| crystal | symmetry | case | method | remark | result |
|---|---|---|---|---|---|
| the aqueous equilibrium [WO2(OH)2(H2O)2] + C2H5NO2 ⇌ [WO2(C2H4NO2)(OH)(H2O)] + 2 H2O | - | ligand, in any protonation state: acetohydroxamate | ωB97M-V/SMD//B3LYP-D4 with 12 explicit outer waters plus a DLPNO-CCSD(T) correction found without them | not checked against measurements, and ωB97M-V/SMD's mean absolute error on binding constants is 1.8 log units | log10 equilibrium constant (25 °C) 7.4 |
| rhombohedral yttrium oxyfluoride | R-3m | Mo_i | r2SCAN meta-GGA | this charge state isn't settled | Bader charge of the Mo atom in charge state 0 0.62 e |
| otherwise H-covered 4H-SiC(11-20) | - | reaction SiHCl(g) → SiHCl* (addition to dangling bonds; one Si atom bonds to the bare site) at a bare Si atom, a neighbouring C bears H, 1.07 nm² cell | rev-vdW-DF2//r2SCAN+rVV10 | not checked against measurements | E_rxn (product vs. separated reactants) -2.13 eV |
| Rh(CH2CHCH2)3* on O-precovered Rh(111), 5.1 O nm⁻² | - | 1.57 nm² surface supercell | RPBE//rev-vdW-DF2 | the same calculation in rev-vdW-DF2 missed its lab check on clean surfaces; it may split as it lands | change in adsorption energy relative to the clean surface (positive = weaker binding) 0.05 eV |
| Ag in place of one Mo atom 4.0 Å below the stepped Mo(321) surface | - | - | rev-vdW-DF2 | this method missed its lab check on pure metals | E_f(Ag_Mo) with respect to solid Ag and Mo 1.82 eV |
| Ge-doped orthorhombic Pbcn Hf0.5Zr0.5O2 with 37.5% of cation sites doped | - | relaxed lattice parameters and positions (zero stress), one Ge12Hf10Zr10O64 SQS, no configurational averaging | r2SCAN+rVV10 | - | CN_eff(O) 2.7; average length of bonds to O 2.000 Å |
| uncovered W(100) substrate | - | one impact of a neutral 15 eV He atom, perpendicular impact on a slab at 0 K, lateral offsets of 0.70 Å from an uppermost W and 1.57 Å from W lying 1.5 Å below the top, depth positive below the highest host atom | r2SCAN molecular dynamics | one trajectory, not a mean | distance from the projectile to the nearest atom at 16.6 fs 2.19 Å; distance from the projectile to the nearest atom at 24.4 fs 2.22 Å; distance from the projectile to the nearest atom at 32 fs 2.34 Å; distance from the projectile to the nearest atom at 42 fs 2.97 Å; distance from the projectile to the nearest atom at 49.4 fs 3.71 Å |
| GaN(0001), with three F for every four top Ga atoms | - | band of the Ga-F stretch of F bonded to Ga (3 modes per cell), 1.0 nm² supercell | r2SCAN+rVV10 | not checked against measurements; the slab has an unscreened polarization field | IR intensity per cell from the dynamic dipole normal to the surface 85 km/mol |
| aluminum nitride | - | P_N, charge +3, spin 1/2, about C1 symmetry, nucleus: Al with 4 N at 1.87 to 2.01 Å, 3.06 Å from the atom with the most spin | HSE06 hybrid DFT | a lower, rearranged state exists; the isotropic part lacks core polarization | ²⁷Al Fermi contact coupling A_iso 12.3 MHz; ²⁷Al anisotropic hyperfine constant b (A∥ = a + 2b) 1.75 MHz |
| lithium calcium silicide LiCaSi2 | Pnma | r²SCAN geometry, b < a < c setting | LAK + Boltzmann transport with a constant relaxation time | the same calculation in r2SCAN missed its lab check on Hall coefficients for a constant mean free path; so anisotropic that a polycrystal's value can lie far from the mean | 295 K ordinary Hall coeff. (low field, B along a, − for electrons, + for holes) 5.24 ×10⁻¹⁰ m³/C; low-field ordinary Hall constant at 295 K for a field applied along the b direction (positive if hole-like) 20.9 ×10⁻¹⁰ m³/C; initial slope dρ_H/dB of the ordinary Hall resistivity at 295 K for B ∥ c (negative if electron-like) 4.68 ×10⁻¹⁰ m³/C; 295 K ordinary Hall coeff. (low field, avg. over directions, − for electrons, + for holes) 10.3 ×10⁻¹⁰ m³/C |
| methyl-terminated amorphous SiO2 with residual OH (2.8 Si-CH3 and 1.4 OH per nm²), a model of SiOCH | - | reaction O-H* + Ru(EtCp)2 → O-Ru(EtCp)* + EtCpH (Ru(EtCp)2 = bis(ethylcyclopentadienyl)ruthenium) at a full inhibitor layer of butyltrihydroxysilane (bound by Si(nBu)(OH)3 → SiC4H11O3* + H*; 2.8 per nm²), less one molecule per cell,, lateral cell area 1.45 nm², under 10 Pa of gas | transition-state theory on HSE06-D3(BJ)//r2SCAN+rVV10 | not checked against measurements; one patch of a glass that a learned potential made; the slab may have a lower form; with estimated vibrations | log10 k_fwd (k_fwd in s⁻¹, adsorbed reactant) at 250 °C -14.9 |
| the gas-phase reaction TaF4(OtBu) → TaF4 + OtBu | - | - | r2SCAN-D4//PBE0-D3(BJ) | not checked against measurements | DH_298 (bond dissociation enthalpy) 444.9 kJ mol⁻¹ |
| CH2CNH* → CH2CN* + H* on Cu(111) | - | - | RPBE//rev-vdW-DF2 | - | ETS − E(gas-phase reactant) 0.76 eV |
| interstitial H in a heterostructure of amorphous SiO2 between TaN(001) electrodes carrying 4.0 extra O per square nanometre | - | at interface 1, 1.6 Å away from the last atomic plane of the electrode, 8.0×10¹³ cm⁻² | DFT (PBEsol) | one site in one model; only its sign was checked against measurements | ΔSBH for electrons (positive = increase in effective work function) 0.22 eV |
| molybdenum disulphide | - | struck S lattice atom, 2H form, one trajectory with 8.29 eV transferred to an atom bound to 3 molybdenum atoms, supercell of 150 atoms at 0 K on the r2SCAN+rVV10 lattice, initial momentum approx. 3° off [000-1] and 128° off the direction toward a bonded neighbour, its line passing 0.2 Å from the Mo site 4.7 Å further on | RPBE on r2SCAN geometries | not checked against measurements | stored defect energy after relaxation 5.71 eV |
| a free-standing (001) film of 6 cation layers cut from polar orthorhombic (Pca21) ZrO2 | - | polar axis c, 1×2 cell, with 2 × (OH⁻ added on the positive face and H⁺ added on the negative face), doped with 1 Al for Zr and 1 interstitial H per 53 Å² cell, dopants in the outermost cation layer at the polarization's negative face | r2SCAN+rVV10 | not checked against measurements | energy to incorporate Al from α-Al₂O₃ and H2O while expelling monoclinic ZrO2 -0.823 eV per Al |